First-principles data

compound  system  method  result
initial intermediate in aqueous-phase Si–Ge bond breaking by OH⁻ in the SiH(GeH₃)₂–GeH₃ cluster model of SiGe  3 further explicit waters, etchant at 1 mol/L, associative path; at this point: adduct  ωB97M-V/SMD//B3LYP-D4  Si-Ge Wiberg bond order (bond to the leaving group) 0.95; intrinsic atomic orbital charge on the central Si 0.54 e; intrinsic atomic orbital charge on the leaving Ge 0.18 e; Si-O Wiberg bond order (new bond) 0.45
intermediate 1 in the scission of the Si-Ge bond of SiGe (cluster model SiH(OH)₂-GeH₃) by HF in an aqueous medium  3 further explicit waters, etchant at 1 mol/L, associative path; at this point: adduct  ωB97M-V/SMD//B3LYP-D4  Si-Ge Wiberg bond order (bond to the leaving group) 0.88; intrinsic atomic orbital charge on the central Si 1.33 e; intrinsic atomic orbital charge on the leaving Ge 0.11 e; Si-F Wiberg bond order (new bond) 0.43
the first intermediate in the aqueous oxidation of the Si-Ge bond of SiH2(OH)-Ge(GeH3)3 (a cluster model of SiGe) by H2O2  3 further explicit waters, etchant at 1 mol/L, multistep oxidation; at this point: adduct  ωB97M-V/SMD//B3LYP-D4  Si-Ge Wiberg bond order (bond to the leaving group) 0.83; intrinsic atomic orbital charge on the central Si 0.95 e; intrinsic atomic orbital charge on the leaving Ge -0.20 e
intermediate in the aqueous oxidation of the Si-Ge bond of Si(GeH3)(OH)2-GeH3 (a cluster model of SiGe) by H2O2 with H3O⁺  3 further explicit waters, etchant at 1 mol/L, its parts already together, multistep oxidation; at this point: adduct  ωB97M-V/SMD//B3LYP-D4  Si-Ge Wiberg bond order (bond to the leaving group) 0.91; intrinsic atomic orbital charge on the central Si 1.08 e; intrinsic atomic orbital charge on the leaving Ge 0.18 e
intermediate in the aqueous cleavage of the Si-Ge bond of SiF3-GeH3 (a cluster model of SiGe) by water  3 further explicit waters, in pure water, associative path; at this point: adduct  ωB97M-V/SMD//B3LYP-D4  Si-Ge Wiberg bond order (bond to the leaving group) 0.87; intrinsic atomic orbital charge on the central Si 1.69 e; intrinsic atomic orbital charge on the leaving Ge 0.11 e; Si-O Wiberg bond order (new bond) 0.66
the first intermediate in the aqueous cleavage of the Si-Ge bond of SiH(GeH3)F-GeH3 (a cluster model of SiGe) by HF  3 further explicit waters, etchant at 1 mol/L, associative path; at this point: adduct  ωB97M-V/SMD//B3LYP-D4  Si-Ge Wiberg bond order (bond to the leaving group) 0.94; intrinsic atomic orbital charge on the central Si 0.88 e; intrinsic atomic orbital charge on the leaving Ge 0.17 e
first transition state in the aqueous oxidation of the Si-Ge bond of Si(GeH3)(OH)2-GeH3 (a cluster model of SiGe) by H2O2  3 further explicit waters, etchant at 1 mol/L, multistep oxidation; at this point: Si-O forms and H transfer  ωB97M-V/SMD//B3LYP-D4  Si-Ge Wiberg bond order (bond to the leaving group) 0.89; intrinsic atomic orbital charge on the central Si 1.16 e; intrinsic atomic orbital charge on the leaving Ge 0.14 e; Si-O Wiberg bond order (forming bond) 0.36
second intermediate in the aqueous cleavage of the Si-Ge bond of SiH2(GeH3)-GeH3 (a cluster model of SiGe) by F⁻  3 further explicit waters, etchant at 1 mol/L, associative path; at this point: with the bond broken and a new group on the center  ωB97M-V/SMD//B3LYP-D4  Si-Ge Wiberg bond order (bond to the leaving group) 0.07; intrinsic atomic orbital charge on the central Si 0.86 e; intrinsic atomic orbital charge on the leaving Ge -0.32 e; Si-F Wiberg bond order (new bond) 0.53
first TS on the Si–Ge cleavage pathway for F⁻ attack on the SiGe model cluster SiH(OH)₂-GeH₃ in aqueous solution  3 further explicit waters, etchant at 1 mol/L, associative path; at this point: Si-F forms  ωB97M-V/SMD//B3LYP-D4  Si-Ge Wiberg bond order (bond to the leaving group) 0.91; intrinsic atomic orbital charge on the central Si 1.28 e; intrinsic atomic orbital charge on the leaving Ge 0.15 e; Si-F Wiberg bond order (forming bond) 0.16
first transition state in the aqueous oxidation of the Si-Ge bond of Si(OH)3-GeH3 (a cluster model of SiGe) by H2O2  3 further explicit waters, etchant at 1 mol/L, multistep oxidation; at this point: Si-O forms and H transfer  ωB97M-V/SMD//B3LYP-D4  Si-Ge Wiberg bond order (bond to the leaving group) 0.85; intrinsic atomic orbital charge on the central Si 1.54 e; intrinsic atomic orbital charge on the leaving Ge 0.12 e; Si-O Wiberg bond order (forming bond) 0.35
first TS in the Si-Ge bond-breaking reaction of HF₂⁻(aq) with the SiGe model cluster Si(GeH₃)₂(OH)-GeH₃  3 further explicit waters, etchant at 1 mol/L, associative path; at this point: Si-F forms and 2 H transfers  ωB97M-V/SMD//B3LYP-D4  Si-Ge Wiberg bond order (bond to the leaving group) 0.85; intrinsic atomic orbital charge on the central Si 0.76 e; intrinsic atomic orbital charge on the leaving Ge 0.08 e; Si-F Wiberg bond order (forming bond) 0.19
second transition state in the aqueous oxidation of the Si-Ge bond of SiH(SiH3)2-GeH3 (a cluster model of SiGe) by H2O2  3 further explicit waters, etchant at 1 mol/L, multistep oxidation; at this point: Ge-O forms, Si-Ge breaks, O-O breaks and 2 H transfers  ωB97M-V/SMD//B3LYP-D4  Si-Ge Wiberg bond order (bond to the leaving group) 0.61; intrinsic atomic orbital charge on the central Si 0.43 e; intrinsic atomic orbital charge on the leaving Ge 0.06 e